DFT results

Crystal, Symmetry, Case, Theory, Remark, ²⁷Al isotropic hyperfine coupling constant [MHz], Axial part b of the aluminum-27 hyperfine interaction (A∥ = A_iso + 2b) [MHz]
alpha-Al₂O₃, "R3̄c, rhombohedral", "Zr_{Al}–La_{Al} complex, charge -1, spin 1, about C1 symmetry, nucleus: Al with 6 O at 1.73 to 2.03 Å, 3.32 Å from the atom with the most spin", HSE06, the isotropic part lacks core polarization, 14.3, 0.77
AlN, -, "Hᵢ–Ca_{Al} complex, charge -1, spin 1/2, about Cs symmetry, nucleus: Al with 4 N at 1.88 to 1.90 Å, 4.02 Å from the atom with the most spin", HSE06, this charge is never the stable one; the isotropic part lacks core polarization, 23.8, 2.20